First-principles data

compound; symmetry; method; average volume per atom [Å³/atom]
Mg2Al3GaTe8; C2; GGA-PBEsol; 31.7